Simulation summary

Crystal	Symmetry	Functional	Remark	Energy relative to the composition-weighted average of Ba₅SnS₆ and Pb₅SnS₆ in their C2/m forms [meV per atom]
Ba₂Pb₃S₆Sn	#5	HSE06	doubtful: the cell and its end members may not have kept one structure	-3.177